Simulation summary

- α-cristobalite SiO2(101) with 4.9 single silanols per nm², reaction O-AlEt2* + H2 → O-AlHEt* + C2H6 (co-reactant's ligand exchange; following O-H* + AlEt3 → O-AlEt2* + C2H6; the grafted Al is bonded to one O and one OH of the surface), 1.63 nm² cell: rev-vdW-DF2//r2SCAN+rVV10 (remark: not checked against measurements; includes a rearrangement after desorption) energy cost of releasing the product molecule from the surface into the gas phase -0.36 eV
- β-Si₃N₄ (0001) slab with 6.0 surface NH₂ and 6.0 surface NH per square nanometer, etch step (*N)2SiF2 + HF(g) + HF(g) → (*N)SiF3 + *NH + HF(g) (HF breaking the Si-N back bond, with a second HF as the proton's relay; once the site has reacted with 1 HF; the site also has a dative bond to *NH2), 1.50 nm^2 surface supercell: rev-vdW-DF2//r2SCAN+rVV10 (remark: not checked against measurements; a better way to the gas may need less) reaction energy of the product desorption step 0.48 eV